- the gas-phase dissociative electron attachment e⁻ + Al(vinyl)Cl → AlCl⁻ + C2H3: CCSD(T)//ωB97X-D3(BJ) (remark: not checked against measurements) thermochemical threshold Eth(0 K) 1.62 eV
- the gas-phase dissociative ionization e⁻ + Ta(allyl)Cl4 → TaCl4 + allyl⁺ + 2 e⁻: PBE0-D3(BJ)//ωB97X-D3(BJ) (remark: not checked against measurements) thermochemical threshold Eth(0 K) 10.03 eV
- gas-phase dissociative electron attachment e⁻ + ZnMe(NSi2H6) → ZnMe⁻ + NSi2H6: CCSD(T)//ωB97X-D3(BJ) (remark: not checked against measurements) thermochemical threshold Eth(0 K) 3.47 eV
- gas-phase dissociative electron attachment e⁻ + Si(OMe)3(OEt) → Si(OMe)2(OEt) + OCH3⁻: r2SCAN-D4//ωB97X-D3(BJ) (remark: not checked against measurements) thermochemical threshold Eth(0 K) 3.57 eV
- the gas-phase dissociative electron attachment e⁻ + GeMe3(O2CH) → GeMe2(O2CH) + CH3⁻: PBE0-D3(BJ)//ωB97X-D3(BJ) (remark: not checked against measurements) thermochemical threshold Eth(0 K) 3.47 eV
- the gas-phase dissociative electron attachment e⁻ + RuCpEt(CO) → RuCp(CO) + C2H5⁻: ωB97M-V//ωB97X-D3(BJ) (remark: not checked against measurements) thermochemical threshold Eth(0 K) 3.20 eV
- gas-phase DEA reaction MnH₂ + e⁻ → MnH + H⁻: PBE0-D3(BJ)//ωB97X-D3(BJ) (remark: not checked against measurements; a ground state's spin is unsure) thermochemical threshold Eth(0 K) 2.29 eV
- gas-phase reaction e + CH₂FCl → CH₂Cl + F⁺ + 2e: PBE0-D3(BJ)//ωB97X-D3(BJ) thermochemical threshold Eth(0 K) 21.99 eV
- gas-phase dissociative electron attachment e⁻ + GaMe2(nPr) → GaMe(nPr) + CH3⁻: r2SCAN-D4//ωB97X-D3(BJ) (remark: not checked against measurements) thermochemical threshold Eth(0 K) 3.11 eV
- gas-phase dissociative ionization e⁻ + LaCl2(OMe) → LaCl2 + OCH3⁺ (rearranged) + 2 e⁻: PBE0-D3(BJ)//ωB97X-D3(BJ) (remark: not checked against measurements) thermochemical threshold Eth(0 K) 12.14 eV
- W–H bond cleavage on electron attachment to gas-phase WH giving H⁻ and neutral W: B2GP-PLYP-D3(BJ)//ωB97X-D3(BJ) (remark: not checked against measurements; a ground state's spin is unsure) thermochemical threshold Eth(0 K) 2.34 eV
- gas-phase ion-pair formation e⁻ + ZnMe(hmds) → Zn(hmds)⁺ + CH3⁻ + e⁻, hmds: bis(trimethylsilyl)amido: PBE0-D3(BJ)//ωB97X-D3(BJ) (remark: not checked against measurements) thermochemical threshold Eth(0 K) 10.49 eV
- the gas-phase ion-pair formation e⁻ + PCl → P⁺ + Cl⁻ + e⁻: CCSD(T)//ωB97X-D3(BJ) (remark: not checked against measurements) thermochemical threshold Eth(0 K) 10.15 eV
- the gas-phase dissociative ionization e⁻ + GaFI2 → GaI2 + F⁺ + 2 e⁻: B2GP-PLYP-D3(BJ)//ωB97X-D3(BJ) (remark: not checked against measurements) thermochemical threshold Eth(0 K) 22.40 eV
- gas-phase dissociative ionization e⁻ + Si(NMe2)2(OiPr) → Si(NMe2)(OiPr) + NMe2⁺ + 2 e⁻: ωB97M-V//ωB97X-D3(BJ) (remark: not checked against measurements; a ground state's spin is unsure; the ion is taken intact, though it has a lower isomer) thermochemical threshold Eth(0 K) 10.56 eV
- gas-phase DEA reaction BBrI₂ + e⁻ → BI₂ + Br⁻: r2SCAN-D4//ωB97X-D3(BJ) (remark: not checked against measurements) thermochemical threshold Eth(0 K) 0.72 eV
- the gas-phase dissociative ionization e⁻ + MnCp → Mn + Cp⁺ + 2 e⁻: r2SCAN-D4//ωB97X-D3(BJ) (remark: not checked against measurements) thermochemical threshold Eth(0 K) 11.07 eV
- the gas-phase dissociative electron attachment e⁻ + Si(nPr)F3 → Si(nPr)F2 + F⁻: CCSD(T)//ωB97X-D3(BJ) (remark: not checked against measurements) thermochemical threshold Eth(0 K) 3.77 eV
- gas-phase dissociative ionization e⁻ + Fe(allyl)2 → Fe(allyl)⁺ + allyl + 2 e⁻: r2SCAN-D4//ωB97X-D3(BJ) (remark: not checked against measurements; a ground state's spin is unsure) thermochemical threshold Eth(0 K) 9.97 eV
- gas-phase DEA reaction BFCl + e⁻ → BF + Cl⁻: PBE0-D3(BJ)//ωB97X-D3(BJ) (remark: not checked against measurements) thermochemical threshold Eth(0 K) -0.36 eV
- gas-phase dissociative electron attachment e⁻ + TaCl4(OSiMe3) → TaCl4 + OSiMe3⁻: r2SCAN-D4//ωB97X-D3(BJ) (remark: not checked against measurements) thermochemical threshold Eth(0 K) 2.08 eV
- gas-phase ion-pair formation e⁻ + ZnMeF → ZnMe⁺ + F⁻ + e⁻: r2SCAN-D4//ωB97X-D3(BJ) (remark: not checked against measurements) thermochemical threshold Eth(0 K) 9.65 eV
- electron-attachment-induced CF₃ loss from gas-phase Si(CF₃)Cl₃ giving SiCl₃⁻: r2SCAN-D4//ωB97X-D3(BJ) (remark: not checked against measurements) thermochemical threshold Eth(0 K) 0.60 eV
- gas-phase dissociative ionization e⁻ + InMe3(C2H4) → InMe2(C2H4)⁺ + CH3 + 2 e⁻: r2SCAN-D4//ωB97X-D3(BJ) (remark: not checked against measurements) thermochemical threshold Eth(0 K) 7.93 eV
- gas-phase dissociative electron attachment e⁻ + Mg(NH2)(NEt2) → Mg(NEt2)⁻ + NH2: ωB97M-V//ωB97X-D3(BJ) (remark: not checked against measurements) thermochemical threshold Eth(0 K) 2.61 eV
- the gas-phase dissociative ionization e⁻ + MoF5(NHtBu) → MoF5 + NHtBu⁺ (rearranged) + 2 e⁻: ωB97M-V//ωB97X-D3(BJ) (remark: not checked against measurements) thermochemical threshold Eth(0 K) 6.90 eV
- gas-phase dissociative ionization e⁻ + IrCp(CO)(OH2) → Ir(CO)(OH2) + Cp⁺ + 2 e⁻: r2SCAN-D4//ωB97X-D3(BJ) (remark: not checked against measurements) thermochemical threshold Eth(0 K) 10.95 eV
- the gas-phase dissociative ionization e⁻ + NClBr → NCl + Br⁺ + 2 e⁻: CCSD(T)//ωB97X-D3(BJ) (remark: not checked against measurements) thermochemical threshold Eth(0 K) 13.08 eV
- the gas-phase dissociative electron attachment e⁻ + SiFClBr → SiClBr + F⁻: CCSD(T)//ωB97X-D3(BJ) (remark: not checked against measurements) thermochemical threshold Eth(0 K) 1.29 eV
- gas-phase reaction e + InCl₂(AsH₃) → InCl(AsH₃) + Cl⁺ + 2e: ωB97M-V//ωB97X-D3(BJ) (remark: not checked against measurements) thermochemical threshold Eth(0 K) 15.06 eV
- gas-phase dissociative ionization e⁻ + BMe(PH3) → B(PH3)⁺ + CH3 + 2 e⁻: CCSD(T)//ωB97X-D3(BJ) (remark: not checked against measurements; a ground state's spin is unsure) thermochemical threshold Eth(0 K) 10.22 eV
- gas-phase dissociative ionization e⁻ + GeHMeCl2 → GeHCl2 + CH3⁺ + 2 e⁻: r2SCAN-D4//ωB97X-D3(BJ) (remark: not checked against measurements) thermochemical threshold Eth(0 K) 13.24 eV